Simulation summary

- wurtzite GaP: DFT-PBE total energy per atom referenced to the zinc-blende (B3) structure 8.69 meV per atom